First-principles data

[rev-vdW-DF2] Hacac* on Mo(110), Hacac: acetylacetone (enol): zero-point energy change on adsorption = -0.07 eV, net Bader charge on the adsorbate = -1.18 e, work function change on adsorption (one adsorbate per 1.12 nm²) = -0.87 eV, highest harmonic wavenumber of the adsorbate = 3069 cm-1
[rev-vdW-DF2] adsorbed HN(CH3)2 on Ru(0001): zero-point energy change on adsorption = 0.06 eV, net Bader charge on the adsorbate = 0.10 e, work function change on adsorption (one adsorbate per 1.02 nm²) = -1.06 eV, highest harmonic wavenumber of the adsorbate = 3287 cm-1